First-principles data

[hybrid DFT (HSE06)] zinc-blende GaAs, Sn_Ga–As_Ga center: E(3+/2+) - E_VBM = 0.23 eV, E_CBM - E(3+/2+) = 1.12 eV, E(2+/+) - E_VBM = 0.59 eV, E_CBM - E(2+/+) = 0.76 eV, E(+/0) - E_VBM = 1.33 eV, E_CBM - E(+/0) = 0.02 eV
[r2SCAN+rVV10 with HSE06 band edges] Te2SO7 in Pmn21, interstitial H (remark: The perfect crystal gains by a distortion that a defect or a carrier set off in another calculation, so it is probably unstable at 0 K, and these numbers are for the undistorted form): E(+/-) - E_VBM = 2.99 eV, E_CBM - E(+/-) = 1.46 eV
[hybrid DFT (HSE06)] cubic La3Cu3Bi4 in I-43d, cubic, V_Cu defect: E(0/-) - E_VBM = 0.01 eV, E_CBM - E(0/-) = 0.52 eV
[r2SCAN with HSE06 band edges] orthorhombic Na2PtSe2 in Cmc21, orthorhombic, V_Pt defect (remark: further charges may be stable): E(-/2-) - E_VBM = 0.83 eV, E_CBM - E(-/2-) = 1.00 eV